- RuCoNi₂Si₈ (R3̄m), at 6 GPa: PBEsol+DMFT largest lasting moment of a d shell in the paramagnet 0.049 μB, largest instantaneous moment of a d shell 1.330 μB, mass enhancement of the quasiparticles 1.052
- TlGaTe₂ (I4/mcm): r²SCAN elastic constant C33 67.50 GPa, elastic constant C44 14.89 GPa, Poisson's ratio (Hill average) 0.261, longitudinal speed of sound in a polycrystal 2.534 km/s, transverse speed of sound in a polycrystal 1.441 km/s, elastic Debye temperature 150.6 K; vs experimental value: Debye temperature = 155 K (TlSe type)
- La₂Si₂O₇ (C2/m): HSE12 computed band gap 6.8 eV
- Mg₃BN₃ (P4/mmm): vdW-DF2 energy of formation -1.2 eV/atom
- HfCrRuAl (F4̄3m), +1.6% biaxial strain in the (111) plane: r2SCAN+SOC largest spin moment on one atom 3.276 μB, largest orbital moment on one atom, in size 0.032 μB
- NaFeS2 (I-42d): GGA-PBEsol computed band gap 0.2 eV
- Hf3ZrC2 (Pm), +2% uniaxial strain along [010]: SevenNet-l3i5 (machine-learned potential) energy relative to the unstrained cell 3.738 meV/atom, uniaxial stress, positive in tension 3.495 GPa
- Pb₂CaB₆O₁₂ (R3̄), -2.25% biaxial strain in the (0001) plane, other dimensions held: MS-PBEl hole mass (harmonic mean over directions) 1.491 m_e